formula	symmetry	case	functional	remark	result
a 4-atom Ir cluster on bare GaN(10-10)	-	lowest form found, unreacted with the surface	GGA-PBEsol	the same calculation in r2SCAN+rVV10 missed its lab check; a larger cell may hold a lower, longer shape; the flat form isn't level	island binding energy per atom with respect to well-separated adatoms (> 0 if bound) 1.68 eV; detachment energy of one atom to an isolated adatom 1.90 eV; excess energy per atom relative to the bulk metal 2.49 eV; energy released per atom on forming the adsorbed cluster from free gas-phase atoms (positive if exothermic) 5.88 eV; splitting energy into 2-atom + 2-atom adsorbed clusters 1.98 eV
gas-phase dissociative ionization e⁻ + Mo(CO)(CNMe) → Mo(CNMe) + CO⁺ + 2 e⁻	-	CNMe: methyl isocyanide	ωB97M-V//ωB97X-D3(BJ)	not checked against measurements; a ground state's spin is unsure	minimum energy thermochemically required for the reaction at 0 K 15.58 eV
SO<sub>2</sub>/Cu(111), clean surface	-	molecular adsorption, coverage 1.14 nm⁻²	r2SCAN+rVV10	-	shortest O-Cu bond length between adsorbate and surface 2.02 angstrom; shortest S-Cu bond length between adsorbate and surface 2.25 angstrom; largest S-O bond length change upon adsorption 0.128 angstrom
TiO<sub>2</sub> (structure type α-PbO<sub>2</sub>) with Zr-for-Ti substitution at a level of 1 Zr per 16 f.u.	-	C2 crystal, free of mechanical stress	r2SCAN+rVV10	not checked against measurements; the α-PbO2-type cell's phonons weren't tested	average Ti–ligand bond length 1.942 angstrom; effective coordination number of Ti 5.5; average Zr–ligand bond length 2.068 angstrom; effective coordination number of Zr 5.7
Ta<sub>3</sub>N<sub>5</sub> (amorphous)	-	reaction Ta-N + H2O → Ta-OH + H-N of one molecule with one Ta-N bond, activated complex at one 2.06 Å bond selected for a low-lying TS, attacked Ta centre with 6 N ligands, departing N linked to 3 Ta at 103° and 119° to that bond	r2SCAN+rVV10	a learned potential made the glass; other bonds change too; the attacked bond doesn't fully break	imaginary-mode wavenumber with the rest of the host held rigid 594 cm-1; separation between the Ta under attack and the departing N 2.28 angstrom; separation between the Ta under attack and the incoming molecule's O 2.45 angstrom; O–H distance (O from the molecule, H the transferred atom) 1.15 angstrom; distance between the leaving-group nitrogen and the transferring hydrogen 1.36 angstrom
wurtzite AlN	P63mc	Mg on Al's site next to interstitial H, in its lowest form at each charge	HSE	not checked against measurements	V<sub>rel</sub> (q = 0) 6.7 Å3; rate of change of formation energy with (001) in-plane biaxial tensile strain at charge 0 -130 meV/%; lowest slope of formation energy vs. tensile strain among defect orientations, uniaxial stress along [100], charge 0 -69 meV/%; strain derivative of the defect formation energy for uniaxial stress along [100] (tensile strain positive), charge state 0, maximum over defect orientations -35 meV/%
hydroxylated (101) face of α-cristobalite SiO<sub>2</sub> with 4.9 OH nm⁻² present as single silanols	-	band of the O-H stretch of hydrogen-bonded OH bonded to Si (the higher in wavenumber of 2 such; one mode per cell) at the reacting site before the step O-Hf(C5H5)(NMe2)2* → O-HfH(C5H5)(NMe2)* + MeN=CH2 (earlier: HfCp(NMe2)3 binds at O-H and loses NMe2 as HNMe2), A<sub>cell</sub> = 1.6 nm²	r2SCAN+rVV10	such values missed their lab check in r2SCAN+rVV10; rough for a hydrogen-bonded group	Morse-estimated fundamental ν<sub>01</sub> 3316 cm-1
bare Mo(110)	-	reaction Mo(CO)6 → Mo(CO)5* + CO* at a full inhibitor layer of butanal (bound by butanal → C4H7O* + ½ H2; 5.9 per nm²), less one molecule per cell,, 1.54 nm² cell	r2SCAN+rVV10	-	Bader charge of the reacting C atom at the transition state 0.62 e